Calculated properties

Task: estimate the r2SCAN+rVV10 (on a learned potential's structures, which DFT didn't relax again where its forces were small, with any size correction from that potential's own relaxations) result for CaAgCl₃ (space group R3c).
Answer: migration barrier E_m for 3D Cl diffusion by the vacancy mechanism 0.35 eV